{"compound": "orthorhombic InGaAl3P5", "space_group": "Imm2", "method": "GFN1-xTB (tight binding)", "V/N [Å³ per atom]": 22}